Relaxed structures from a DFT study of these cases:
- bis(ethylcyclopentadienyl)ruthenium adsorbed on bare Ir(111)
- the reaction Ru(EtCp)2 → Ru(EtCp)* + EtCp* (Ru(EtCp)2 = bis(ethylcyclopentadienyl)ruthenium) on bare Ir(111)
- the reaction Ru(EtCp)2 → C14H17Ru* + H* (by C-H scission; Ru(EtCp)2 = bis(ethylcyclopentadienyl)ruthenium) on bare Ir(111)

They can include metastable forms and reference structures, such as a clean host or a free molecule. Learned potentials proposed many of the starting structures, and made any amorphous part.

A slab (C14H18Ir64Ru), relaxed in r2SCAN+rVV10 with the first 32 atoms held:
97
Lattice="10.8437 0 0 -5.4218 9.3909 0 0 0 30" pbc="T T F"
Ir 0 1.565 6
Ir 2.711 1.565 6
Ir 5.422 1.565 6
Ir 8.133 1.565 6
Ir -1.356 3.913 6
Ir 1.356 3.913 6
Ir 4.066 3.913 6
Ir 6.777 3.913 6
Ir -2.711 6.261 6
Ir 0 6.261 6
Ir 2.711 6.261 6
Ir 5.422 6.261 6
Ir -4.066 8.608 6
Ir -1.356 8.608 6
Ir 1.356 8.608 6
Ir 4.066 8.608 6
Ir 1.356 0.783 8.214
Ir 4.066 0.783 8.214
Ir 6.777 0.783 8.214
Ir 9.488 0.783 8.214
Ir 0 3.13 8.214
Ir 2.711 3.13 8.214
Ir 5.422 3.13 8.214
Ir 8.133 3.13 8.214
Ir -1.356 5.478 8.214
Ir 1.356 5.478 8.214
Ir 4.066 5.478 8.214
Ir 6.777 5.478 8.214
Ir -2.711 7.826 8.214
Ir 0 7.826 8.214
Ir 2.711 7.826 8.214
Ir 5.422 7.826 8.214
Ir 2.711 -0.001 10.404
Ir 5.42 0.002 10.393
Ir 8.132 0.003 10.386
Ir 10.84 0.003 10.391
Ir 1.353 2.348 10.389
Ir 4.064 2.349 10.392
Ir 6.775 2.35 10.389
Ir 9.485 2.349 10.388
Ir -0.001 4.699 10.397
Ir 2.708 4.696 10.393
Ir 5.418 4.696 10.392
Ir 8.13 4.694 10.39
Ir -1.359 7.045 10.398
Ir 1.352 7.043 10.395
Ir 4.065 7.046 10.39
Ir 6.774 7.045 10.396
Ir -0.002 1.569 12.568
Ir 2.713 1.574 12.569
Ir 5.425 1.571 12.568
Ir 8.134 1.565 12.571
Ir -1.357 3.906 12.567
Ir 1.359 3.91 12.57
Ir 4.067 3.912 12.573
Ir 6.777 3.91 12.57
Ir -2.718 6.251 12.566
Ir 0.004 6.255 12.576
Ir 2.717 6.258 12.568
Ir 5.417 6.255 12.569
Ir -4.074 8.609 12.576
Ir -1.35 8.61 12.582
Ir 1.367 8.615 12.559
Ir 4.063 8.608 12.568
H -4.083 8.562 14.71
H 0.943 7.233 15.323
H 2.632 1.187 15.391
C -0.13 7.181 15.438
C -1.033 8.302 15.439
H -0.746 9.341 15.371
C -0.906 5.992 15.636
H -0.523 4.983 15.658
C -2.364 7.808 15.692
C -3.614 8.606 15.738
C -2.276 6.378 15.774
H -3.109 5.708 15.928
C 1.978 0.675 16.106
H 1.017 1.193 16.087
H -4.351 8.107 16.374
H 6.533 0.36 16.908
H 2.418 0.776 17.101
Ru -1.09 7.293 17.382
H 6.986 1.83 17.775
C 6.718 0.78 17.898
H 7.582 0.266 18.322
H 4.665 1.232 18.384
C 5.489 0.638 18.79
H 1.455 7.387 18.782
C 0.393 7.432 18.965
C -0.407 8.621 18.97
C -0.456 6.309 19.214
C -1.758 8.216 19.231
H -0.145 5.277 19.264
H -2.607 8.88 19.303
C -1.789 6.795 19.382
H -2.664 6.195 19.58
H 5.709 1.059 19.779

A slab (C14H18Ir64Ru), relaxed in r2SCAN+rVV10 with the first 32 atoms held:
97
Lattice="10.8437 0 0 -5.4218 9.3909 0 0 0 30" pbc="T T F"
Ir 0 1.565 6
Ir 2.711 1.565 6
Ir 5.422 1.565 6
Ir 8.133 1.565 6
Ir -1.356 3.913 6
Ir 1.356 3.913 6
Ir 4.066 3.913 6
Ir 6.777 3.913 6
Ir -2.711 6.261 6
Ir 0 6.261 6
Ir 2.711 6.261 6
Ir 5.422 6.261 6
Ir -4.066 8.608 6
Ir -1.356 8.608 6
Ir 1.356 8.608 6
Ir 4.066 8.608 6
Ir 1.356 0.783 8.214
Ir 4.066 0.783 8.214
Ir 6.777 0.783 8.214
Ir 9.488 0.783 8.214
Ir 0 3.13 8.214
Ir 2.711 3.13 8.214
Ir 5.422 3.13 8.214
Ir 8.133 3.13 8.214
Ir -1.356 5.478 8.214
Ir 1.356 5.478 8.214
Ir 4.066 5.478 8.214
Ir 6.777 5.478 8.214
Ir -2.711 7.826 8.214
Ir 0 7.826 8.214
Ir 2.711 7.826 8.214
Ir 5.422 7.826 8.214
Ir 2.705 0.004 10.383
Ir 8.125 0.001 10.432
Ir 6.79 2.339 10.403
Ir 9.468 2.338 10.411
Ir 1.35 2.35 10.383
Ir 4.07 2.351 10.385
Ir -0.002 4.697 10.382
Ir 2.709 4.72 10.392
Ir 5.415 4.699 10.383
Ir 8.127 4.696 10.373
Ir 6.765 7.049 10.385
Ir -1.353 7.051 10.379
Ir 1.364 7.055 10.411
Ir 4.049 7.061 10.413
Ir 0.016 9.387 10.412
Ir 5.4 9.389 10.412
Ir -1.346 3.945 12.542
Ir 1.353 3.908 12.548
Ir 6.764 3.941 12.536
Ir -0.025 6.255 12.539
Ir 0.029 1.57 12.559
Ir 2.716 1.569 12.566
Ir 5.392 1.573 12.553
Ir 4.067 3.9 12.556
Ir 2.718 6.247 12.647
Ir -2.709 6.271 12.558
Ir 5.435 6.266 12.552
Ir -4.056 8.609 12.566
Ir -1.368 8.608 12.566
Ir 1.351 8.621 12.643
Ir 4.057 8.627 12.656
Ir 8.149 1.596 12.823
H 5.404 6.152 14.582
H 0.2 1.591 14.723
H 8.119 3.45 14.733
C 2.573 6.338 14.733
C 8.087 2.348 14.841
H 0.381 6.961 14.854
H 2.465 5.279 15.034
H 5.86 1.968 15.062
Ru 2.576 9.215 15.113
C 1.399 7.157 15.177
H -0.171 3.19 15.298
C 6.859 1.766 15.43
C 3.671 6.996 15.525
H -4.748 8.408 15.461
C -0.245 2.134 15.591
C 5.077 6.522 15.582
C 9.162 1.784 15.707
H -3.737 7.082 16.037
C 6.105 7.512 16.089
H 5.086 5.599 16.183
C 1.678 7.766 16.418
H 1.655 2.117 16.593
C 3.097 7.695 16.605
C 7.155 1.173 16.667
C 8.57 1.179 16.828
C 0.617 1.855 16.81
H 0.595 0.8 17.086
H 5.913 7.806 17.125
H 0.948 8.088 17.143
H 6.434 0.811 17.383
H 3.632 8.002 17.491
H 9.108 0.807 17.687
H 0.289 2.443 17.671

A slab (C14H18Ir64Ru), relaxed in r2SCAN+rVV10 with the first 32 atoms held:
97
Lattice="10.8437 0 0 -5.4218 9.3909 0 0 0 30" pbc="T T F"
Ir 0 1.565 6
Ir 2.711 1.565 6
Ir 5.422 1.565 6
Ir 8.133 1.565 6
Ir -1.356 3.913 6
Ir 1.356 3.913 6
Ir 4.066 3.913 6
Ir 6.777 3.913 6
Ir -2.711 6.261 6
Ir 0 6.261 6
Ir 2.711 6.261 6
Ir 5.422 6.261 6
Ir -4.066 8.608 6
Ir -1.356 8.608 6
Ir 1.356 8.608 6
Ir 4.066 8.608 6
Ir 1.356 0.783 8.214
Ir 4.066 0.783 8.214
Ir 6.777 0.783 8.214
Ir 9.488 0.783 8.214
Ir 0 3.13 8.214
Ir 2.711 3.13 8.214
Ir 5.422 3.13 8.214
Ir 8.133 3.13 8.214
Ir -1.356 5.478 8.214
Ir 1.356 5.478 8.214
Ir 4.066 5.478 8.214
Ir 6.777 5.478 8.214
Ir -2.711 7.826 8.214
Ir 0 7.826 8.214
Ir 2.711 7.826 8.214
Ir 5.422 7.826 8.214
Ir 2.707 0.003 10.391
Ir 10.84 -0.001 10.39
Ir -1.356 2.349 10.39
Ir 6.774 2.349 10.391
Ir 1.355 2.353 10.393
Ir 4.061 2.354 10.393
Ir 0.002 4.698 10.391
Ir 2.708 4.709 10.413
Ir 5.414 4.7 10.393
Ir 8.13 4.697 10.392
Ir -1.355 7.045 10.391
Ir 1.363 7.04 10.407
Ir 4.055 7.04 10.409
Ir 6.771 7.046 10.391
Ir -0.002 9.39 10.39
Ir 2.709 9.387 10.391
Ir 0 1.564 12.573
Ir 2.711 1.562 12.573
Ir 5.421 1.565 12.57
Ir 8.132 1.57 12.568
Ir -1.358 3.911 12.572
Ir 1.342 3.896 12.567
Ir 4.077 3.897 12.566
Ir 6.78 3.911 12.572
Ir -2.713 6.263 12.571
Ir -0.022 6.258 12.559
Ir 5.441 6.259 12.564
Ir -4.065 8.609 12.573
Ir -1.359 8.609 12.571
Ir 1.347 8.626 12.562
Ir 4.073 8.626 12.569
Ir 2.71 6.255 12.694
H 2.987 7.508 14.706
C 2.652 6.199 14.76
H 0.477 6.606 15.22
H 8.002 0.806 15.275
H 4.718 5.543 15.393
H 5.702 1.353 15.616
C 1.436 6.248 15.576
C 3.682 5.684 15.668
H -0.083 9.026 15.65
H 5.09 9.369 15.743
C 8.345 0.345 16.195
C 5.306 0.551 16.245
H 4.26 0.785 16.45
C 4.265 9.284 16.437
Ru 2.929 7.556 16.465
H -0.55 4.215 16.678
C 3.093 5.412 16.927
C 1.701 5.751 16.874
C 7.542 0.054 17.335
C 6.101 0.402 17.536
H 0.637 3.35 17.649
C -0.061 4.189 17.654
C 4.294 8.701 17.735
H 3.608 5.023 17.794
C 0.67 5.509 17.926
H -0.048 6.333 17.927
H 6.062 1.343 18.1
H 5.152 8.253 18.212
H 0.223 9.037 18.183
C 2.973 8.789 18.279
H -0.82 4.001 18.414
H 1.142 5.487 18.913
H 2.657 8.407 19.24

A slab (C14H18Ir64Ru), relaxed in r2SCAN+rVV10 with the first 32 atoms held:
97
Lattice="10.8437 0 0 -5.4218 9.3909 0 0 0 30" pbc="T T F"
Ir 0 1.565 6
Ir 2.711 1.565 6
Ir 5.422 1.565 6
Ir 8.133 1.565 6
Ir -1.356 3.913 6
Ir 1.356 3.913 6
Ir 4.066 3.913 6
Ir 6.777 3.913 6
Ir -2.711 6.261 6
Ir 0 6.261 6
Ir 2.711 6.261 6
Ir 5.422 6.261 6
Ir -4.066 8.608 6
Ir -1.356 8.608 6
Ir 1.356 8.608 6
Ir 4.066 8.608 6
Ir 1.356 0.783 8.214
Ir 4.066 0.783 8.214
Ir 6.777 0.783 8.214
Ir 9.488 0.783 8.214
Ir 0 3.13 8.214
Ir 2.711 3.13 8.214
Ir 5.422 3.13 8.214
Ir 8.133 3.13 8.214
Ir -1.356 5.478 8.214
Ir 1.356 5.478 8.214
Ir 4.066 5.478 8.214
Ir 6.777 5.478 8.214
Ir -2.711 7.826 8.214
Ir 0 7.826 8.214
Ir 2.711 7.826 8.214
Ir 5.422 7.826 8.214
Ir -0.004 0.008 10.382
Ir 2.711 0.001 10.385
Ir 5.417 0.016 10.396
Ir 8.13 0.019 10.406
Ir 1.354 2.349 10.383
Ir 4.071 2.341 10.397
Ir 6.77 2.345 10.435
Ir 9.474 2.358 10.414
Ir -0.021 4.686 10.4
Ir 2.715 4.695 10.385
Ir 5.437 4.686 10.41
Ir 8.13 4.681 10.414
Ir -4.062 7.04 10.389
Ir -1.358 7.044 10.384
Ir 1.354 7.048 10.378
Ir 4.067 7.045 10.384
Ir 0.006 1.56 12.543
Ir 1.376 3.917 12.548
Ir -2.712 6.261 12.55
Ir 1.37 8.581 12.54
Ir 2.696 1.588 12.583
Ir 8.139 1.573 12.637
Ir 4.061 3.932 12.555
Ir 6.796 3.9 12.65
Ir 0.023 6.279 12.551
Ir 2.713 6.262 12.561
Ir 5.421 6.272 12.565
Ir -4.096 8.596 12.597
Ir -1.338 8.582 12.584
Ir 4.077 8.602 12.566
Ir 5.411 1.561 12.681
Ir -1.328 3.935 12.692
H -2.732 9.364 13.594
H -2.575 6.365 14.574
C 5.585 1.502 14.675
H 4.117 4.032 14.669
C -1.131 3.948 14.797
H 1.443 9.036 14.892
H -0.473 1.763 14.974
H -0.179 4.491 14.955
C 6.438 0.537 15.341
H 2.52 2.176 15.341
Ru 7.428 2.5 15.355
C -1.109 2.557 15.354
H 6.038 5.741 15.439
C -2.245 4.532 15.635
C -2.679 5.956 15.606
C 5.218 2.487 15.683
C 4.172 3.543 15.666
C 2.8 2.981 16.027
H 2.037 3.761 15.95
H 6.553 7.316 16.049
C 6.759 6.245 16.09
H -1.937 6.546 16.166
H 4.448 4.349 16.352
C 9.17 2.53 16.64
C 6.635 0.935 16.682
C 8.45 3.755 16.804
C 5.895 2.134 16.886
H 2.797 2.583 17.045
H 6.599 5.903 17.117
H 7.233 0.416 17.416
H 9.274 1.744 17.373
H 7.917 4.06 17.694
H 5.825 2.688 17.812

A slab (C14H18Ir64Ru), relaxed in r2SCAN+rVV10 with the first 32 atoms held:
97
Lattice="10.8437 0 0 -5.4218 9.3909 0 0 0 30" pbc="T T F"
Ir 0 1.565 6
Ir 2.711 1.565 6
Ir 5.422 1.565 6
Ir 8.133 1.565 6
Ir -1.356 3.913 6
Ir 1.356 3.913 6
Ir 4.066 3.913 6
Ir 6.777 3.913 6
Ir -2.711 6.261 6
Ir 0 6.261 6
Ir 2.711 6.261 6
Ir 5.422 6.261 6
Ir -4.066 8.608 6
Ir -1.356 8.608 6
Ir 1.356 8.608 6
Ir 4.066 8.608 6
Ir 1.356 0.783 8.214
Ir 4.066 0.783 8.214
Ir 6.777 0.783 8.214
Ir 9.488 0.783 8.214
Ir 0 3.13 8.214
Ir 2.711 3.13 8.214
Ir 5.422 3.13 8.214
Ir 8.133 3.13 8.214
Ir -1.356 5.478 8.214
Ir 1.356 5.478 8.214
Ir 4.066 5.478 8.214
Ir 6.777 5.478 8.214
Ir -2.711 7.826 8.214
Ir 0 7.826 8.214
Ir 2.711 7.826 8.214
Ir 5.422 7.826 8.214
Ir 2.711 0.001 10.395
Ir 5.426 0.002 10.403
Ir 10.841 0.002 10.387
Ir 1.351 2.348 10.386
Ir 6.776 2.348 10.388
Ir 9.486 2.348 10.387
Ir 4.062 2.35 10.387
Ir -0.002 4.694 10.387
Ir 2.707 4.699 10.391
Ir 5.419 4.698 10.393
Ir 8.13 4.696 10.391
Ir -1.356 7.047 10.392
Ir 4.061 7.047 10.393
Ir 6.774 7.044 10.392
Ir 1.351 7.054 10.409
Ir 2.702 9.388 10.413
Ir 0.002 1.565 12.57
Ir 2.711 1.568 12.57
Ir 5.418 1.592 12.554
Ir 8.139 1.584 12.565
Ir -1.355 3.909 12.571
Ir 1.356 3.908 12.569
Ir 4.065 3.911 12.571
Ir 6.779 3.914 12.573
Ir -0.01 6.235 12.557
Ir 2.724 6.245 12.564
Ir -2.714 6.257 12.572
Ir 5.424 6.26 12.574
Ir -4.07 8.61 12.57
Ir -1.373 8.604 12.561
Ir 1.354 8.602 12.636
Ir 4.084 8.606 12.567
H 7.276 0.071 14.914
C 1.203 8.59 14.986
H 4.572 0.146 15.12
H -2.378 6.408 15.28
C -0.222 8.675 15.303
H 2.675 6.943 15.447
C 1.659 7.309 15.502
H -3.099 8.771 15.476
H 6.248 2.039 15.717
C -0.638 7.43 15.861
C 0.526 6.601 15.975
C -2.038 7.003 16.149
H 6.45 3.689 16.289
H 0.527 5.588 16.352
C -3.015 8.147 16.371
H 7.733 2.507 16.546
C 6.649 2.643 16.534
H -4.013 7.763 16.587
H -2.036 6.315 17
Ru 0.845 8.44 17.167
H -2.697 8.782 17.201
H 4.919 2.361 17.788
C 6.006 2.261 17.865
H 8.53 0.667 17.992
C 6.321 0.878 18.347
C 7.614 0.246 18.379
H 6.325 2.97 18.639
C -0.021 9.35 18.943
C 2.061 8.352 18.979
H 4.343 0.133 19.072
H 2.856 7.638 19.13
C 0.685 8.165 19.315
H 0.259 7.289 19.78

A slab (C14H18Ir64Ru), relaxed in r2SCAN+rVV10 with the first 32 atoms held:
97
Lattice="10.8437 0 0 -5.4218 9.3909 0 0 0 30" pbc="T T F"
Ir 0 1.565 6
Ir 2.711 1.565 6
Ir 5.422 1.565 6
Ir 8.133 1.565 6
Ir -1.356 3.913 6
Ir 1.356 3.913 6
Ir 4.066 3.913 6
Ir 6.777 3.913 6
Ir -2.711 6.261 6
Ir 0 6.261 6
Ir 2.711 6.261 6
Ir 5.422 6.261 6
Ir -4.066 8.608 6
Ir -1.356 8.608 6
Ir 1.356 8.608 6
Ir 4.066 8.608 6
Ir 1.356 0.783 8.214
Ir 4.066 0.783 8.214
Ir 6.777 0.783 8.214
Ir 9.488 0.783 8.214
Ir 0 3.13 8.214
Ir 2.711 3.13 8.214
Ir 5.422 3.13 8.214
Ir 8.133 3.13 8.214
Ir -1.356 5.478 8.214
Ir 1.356 5.478 8.214
Ir 4.066 5.478 8.214
Ir 6.777 5.478 8.214
Ir -2.711 7.826 8.214
Ir 0 7.826 8.214
Ir 2.711 7.826 8.214
Ir 5.422 7.826 8.214
Ir 2.709 0.002 10.387
Ir 5.417 0.002 10.386
Ir 8.132 0.001 10.395
Ir 10.839 0.001 10.396
Ir 4.064 2.348 10.392
Ir 6.774 2.35 10.39
Ir 9.486 2.349 10.393
Ir 1.354 2.35 10.39
Ir -2.712 4.697 10.391
Ir -0.003 4.697 10.391
Ir 2.708 4.699 10.401
Ir 5.419 4.695 10.398
Ir -4.067 7.045 10.391
Ir -1.358 7.045 10.389
Ir 1.352 7.046 10.392
Ir 4.065 7.043 10.397
Ir 0.001 1.569 12.57
Ir 2.708 1.56 12.569
Ir 5.425 1.561 12.569
Ir 8.132 1.57 12.569
Ir -1.355 3.913 12.572
Ir 1.347 3.909 12.569
Ir 4.067 3.906 12.577
Ir 6.785 3.91 12.57
Ir -2.707 6.26 12.569
Ir -0.003 6.26 12.57
Ir 2.706 6.263 12.576
Ir 5.434 6.259 12.569
Ir -4.059 8.61 12.564
Ir -1.355 8.608 12.57
Ir 1.346 8.613 12.561
Ir 4.068 8.612 12.576
H 3.982 3.949 14.666
H 2.736 8.872 15.379
H 1.931 6.289 15.475
C 2.954 6.638 15.502
C 3.38 8.009 15.465
C 4.809 8.029 15.582
H 5.434 8.909 15.573
H 6.249 3.953 15.653
C 4.121 4.324 15.726
C 4.117 5.807 15.679
C 5.261 6.676 15.689
H 6.29 6.366 15.793
H 3.222 3.962 16.234
H 5.3 2.6 16.258
C 5.384 3.688 16.269
H 0.798 8.075 16.957
H 5.576 4.019 17.293
Ru 3.94 7.152 17.385
H -0.668 8.109 17.942
C 0.418 8.205 17.971
H 0.652 9.224 18.287
H 0.754 6.166 18.588
H 8.397 0.044 18.908
C 1.028 7.174 18.915
C 2.518 7.244 19.035
C 3.33 8.425 19.042
C 3.401 6.13 19.226
C 4.693 8.041 19.227
H 3.095 5.094 19.269
C 4.737 6.618 19.344
H 5.54 8.708 19.269
H 5.623 6.021 19.493
H 0.595 7.298 19.916

A slab (C14H18Ir64Ru), relaxed in r2SCAN+rVV10 with the first 32 atoms held:
97
Lattice="10.8437 0 0 -5.4218 9.3909 0 0 0 30" pbc="T T F"
Ir 0 1.565 6
Ir 2.711 1.565 6
Ir 5.422 1.565 6
Ir 8.133 1.565 6
Ir -1.356 3.913 6
Ir 1.356 3.913 6
Ir 4.066 3.913 6
Ir 6.777 3.913 6
Ir -2.711 6.261 6
Ir 0 6.261 6
Ir 2.711 6.261 6
Ir 5.422 6.261 6
Ir -4.066 8.608 6
Ir -1.356 8.608 6
Ir 1.356 8.608 6
Ir 4.066 8.608 6
Ir 1.356 0.783 8.214
Ir 4.066 0.783 8.214
Ir 6.777 0.783 8.214
Ir 9.488 0.783 8.214
Ir 0 3.13 8.214
Ir 2.711 3.13 8.214
Ir 5.422 3.13 8.214
Ir 8.133 3.13 8.214
Ir -1.356 5.478 8.214
Ir 1.356 5.478 8.214
Ir 4.066 5.478 8.214
Ir 6.777 5.478 8.214
Ir -2.711 7.826 8.214
Ir 0 7.826 8.214
Ir 2.711 7.826 8.214
Ir 5.422 7.826 8.214
Ir 5.425 0.009 10.402
Ir 8.124 0.016 10.404
Ir 10.841 0 10.377
Ir -1.354 2.375 10.379
Ir 1.348 2.36 10.38
Ir 4.059 2.365 10.366
Ir 6.78 2.357 10.398
Ir -2.709 4.696 10.426
Ir -0.015 4.709 10.405
Ir 2.704 4.705 10.383
Ir 5.438 4.692 10.398
Ir -4.045 7.028 10.42
Ir -1.358 7.033 10.413
Ir 1.332 7.045 10.433
Ir 4.066 7.047 10.389
Ir -2.713 9.383 10.377
Ir -1.387 8.625 12.544
Ir 5.313 1.53 12.605
Ir 8.238 1.523 12.608
Ir 0.001 1.556 12.552
Ir 2.71 1.574 12.55
Ir -1.342 3.899 12.601
Ir 1.391 3.889 12.55
Ir 4.056 3.919 12.562
Ir 6.737 3.854 12.609
Ir 5.407 6.247 12.569
Ir 2.732 6.265 12.569
Ir -4.08 8.626 12.551
Ir 4.092 8.584 12.569
Ir 1.375 8.654 12.611
Ir -2.757 6.269 12.796
Ir 0.037 6.283 12.761
Ru 6.757 1.471 14.553
C -1.317 4.432 14.646
C -0.15 5.352 14.739
C -2.506 5.321 14.759
C -0.611 6.704 14.792
C -2.108 6.694 14.861
H 0.812 5.025 15.116
H 7.387 4.955 15.124
H -1.299 3.519 15.237
H 5.978 7.259 15.17
H -0.044 7.519 15.223
H -2.756 8.708 15.213
H 3.247 2.014 15.322
C -2.813 7.729 15.705
H 4.842 3.89 15.848
C -4.255 7.408 16.066
H 1.897 8.497 16.144
H 4.801 0.114 16.232
C 7.049 0.144 16.273
C 5.716 0.679 16.32
C 3.304 2.458 16.322
H 9.042 1.142 16.4
C 7.966 1.22 16.428
H 2.524 3.219 16.384
C 5.803 2.096 16.45
C 7.206 2.42 16.493
C 4.675 3.073 16.561
H 7.61 3.415 16.597
H -2.227 7.817 16.632
H -4.695 8.233 16.63
H 6.521 6.507 16.68
H 3.078 1.682 17.059
H 4.709 3.527 17.56

A slab (C14H18Ir64Ru), relaxed in r2SCAN+rVV10 with the first 32 atoms held:
97
Lattice="10.8437 0 0 -5.4218 9.3909 0 0 0 30" pbc="T T F"
Ir 0 1.565 6
Ir 2.711 1.565 6
Ir 5.422 1.565 6
Ir 8.133 1.565 6
Ir -1.356 3.913 6
Ir 1.356 3.913 6
Ir 4.066 3.913 6
Ir 6.777 3.913 6
Ir -2.711 6.261 6
Ir 0 6.261 6
Ir 2.711 6.261 6
Ir 5.422 6.261 6
Ir -4.066 8.608 6
Ir -1.356 8.608 6
Ir 1.356 8.608 6
Ir 4.066 8.608 6
Ir 1.356 0.783 8.214
Ir 4.066 0.783 8.214
Ir 6.777 0.783 8.214
Ir 9.488 0.783 8.214
Ir 0 3.13 8.214
Ir 2.711 3.13 8.214
Ir 5.422 3.13 8.214
Ir 8.133 3.13 8.214
Ir -1.356 5.478 8.214
Ir 1.356 5.478 8.214
Ir 4.066 5.478 8.214
Ir 6.777 5.478 8.214
Ir -2.711 7.826 8.214
Ir 0 7.826 8.214
Ir 2.711 7.826 8.214
Ir 5.422 7.826 8.214
Ir 2.713 0.005 10.392
Ir 5.433 0.003 10.41
Ir 10.833 0 10.387
Ir 1.349 2.347 10.38
Ir 6.782 2.344 10.412
Ir 9.472 2.344 10.396
Ir 4.07 2.359 10.395
Ir 0 4.702 10.38
Ir 2.717 4.699 10.4
Ir 5.409 4.705 10.41
Ir 8.12 4.696 10.388
Ir 4.06 7.041 10.422
Ir 6.762 7.044 10.395
Ir -1.358 7.053 10.381
Ir 1.363 7.051 10.418
Ir 2.724 9.376 10.42
Ir 1.304 3.875 12.546
Ir 8.128 1.541 12.62
Ir 0.014 1.57 12.552
Ir 2.712 1.575 12.566
Ir 5.394 1.596 12.567
Ir -1.365 3.926 12.556
Ir 6.8 3.905 12.566
Ir 2.634 6.235 12.624
Ir -2.711 6.265 12.556
Ir -0.049 6.256 12.554
Ir 5.465 6.312 12.638
Ir -4.055 8.63 12.56
Ir -1.371 8.611 12.566
Ir 4.092 8.624 12.616
Ir 4.05 3.902 12.71
Ir 1.334 8.601 12.658
C 3.863 5.227 14.233
H 1.364 8.478 14.35
C 4.998 6.09 14.694
C 2.627 5.786 14.753
H 8.409 2.769 14.887
Ru 2.985 9.034 14.928
H 6.341 4.452 14.989
H 1.754 5.178 14.964
H -3.009 6.479 15.004
H 0.179 2.191 15.103
H -4.416 9.26 15.443
H 6.148 1.465 15.541
C 8.343 1.868 15.483
C 6.051 5.363 15.536
C 4.345 7.191 15.495
C 2.962 6.921 15.641
C 7.138 1.231 15.91
C -3.554 6.158 15.903
C 9.45 1.223 16.131
C 0.025 1.687 16.068
C 1.081 0.608 16.246
H 2.08 1.044 16.193
H 4.945 7.637 16.273
H 5.552 5.016 16.455
H -2.873 5.549 16.502
H -3.791 7.061 16.471
H 2.423 7.02 16.576
H 0.153 2.467 16.832
C 7.465 0.239 16.865
C 8.887 0.218 16.983
H 0.987 0.096 17.208
H 1.343 8.987 17.377
H 4.025 8.957 17.637

A slab (C14H18Ir64Ru), relaxed in r2SCAN+rVV10 with the first 32 atoms held:
97
Lattice="10.8437 0 0 -5.4218 9.3909 0 0 0 30" pbc="T T F"
Ir 0 1.565 6
Ir 2.711 1.565 6
Ir 5.422 1.565 6
Ir 8.133 1.565 6
Ir -1.356 3.913 6
Ir 1.356 3.913 6
Ir 4.066 3.913 6
Ir 6.777 3.913 6
Ir -2.711 6.261 6
Ir 0 6.261 6
Ir 2.711 6.261 6
Ir 5.422 6.261 6
Ir -4.066 8.608 6
Ir -1.356 8.608 6
Ir 1.356 8.608 6
Ir 4.066 8.608 6
Ir 1.356 0.783 8.214
Ir 4.066 0.783 8.214
Ir 6.777 0.783 8.214
Ir 9.488 0.783 8.214
Ir 0 3.13 8.214
Ir 2.711 3.13 8.214
Ir 5.422 3.13 8.214
Ir 8.133 3.13 8.214
Ir -1.356 5.478 8.214
Ir 1.356 5.478 8.214
Ir 4.066 5.478 8.214
Ir 6.777 5.478 8.214
Ir -2.711 7.826 8.214
Ir 0 7.826 8.214
Ir 2.711 7.826 8.214
Ir 5.422 7.826 8.214
Ir -0.012 0.018 10.399
Ir 2.702 0.008 10.386
Ir 5.421 0.014 10.392
Ir 8.131 0.01 10.389
Ir 1.331 2.349 10.398
Ir 6.786 2.347 10.408
Ir 4.062 2.351 10.407
Ir 9.482 2.355 10.424
Ir -2.701 4.692 10.402
Ir -0.015 4.692 10.4
Ir 2.703 4.688 10.392
Ir 5.439 4.677 10.414
Ir -1.362 7.042 10.385
Ir 1.353 7.046 10.385
Ir 4.069 7.047 10.389
Ir 6.769 7.046 10.394
Ir 1.384 3.931 12.543
Ir -2.726 6.298 12.549
Ir 2.679 1.55 12.564
Ir 5.392 1.55 12.621
Ir 8.119 1.529 12.61
Ir 4.078 3.91 12.606
Ir 6.774 3.917 12.61
Ir 0.011 6.289 12.558
Ir 2.712 6.259 12.564
Ir 5.41 6.273 12.582
Ir -4.068 8.62 12.571
Ir -1.353 8.624 12.561
Ir 1.344 8.596 12.561
Ir 4.062 8.574 12.554
Ir -0.031 1.541 12.695
Ir -1.351 3.981 12.747
C 8.498 1.702 14.666
C -0.838 1.906 14.656
C -0.674 3.372 14.744
Ru 5.662 3.308 14.751
C -1.931 4.04 14.894
H -2.702 6.052 14.9
H 0.269 3.821 15.04
H -0.144 6.241 15.046
H 2.686 3.336 15.117
H 8.154 0.796 15.164
C 7.862 2.99 15.163
H -0.237 1.288 15.329
H 3.335 5.9 15.387
H 5.748 6.582 15.418
H 3.977 1.015 15.521
C -2.087 5.393 15.543
C 3.604 3.211 15.672
C 4.282 1.983 15.892
C -0.799 6.104 15.92
H 7.791 2.947 16.261
C 4.369 4.275 16.251
C 3.961 5.712 16.268
C 5.112 6.706 16.3
H -1.012 7.1 16.313
H 4.731 7.729 16.286
H -2.704 5.246 16.44
C 5.453 2.259 16.653
H -0.238 5.545 16.673
C 5.505 3.673 16.885
H 6.174 1.526 16.978
H 3.314 5.86 17.144
H 5.732 6.586 17.192
H 6.268 4.199 17.438
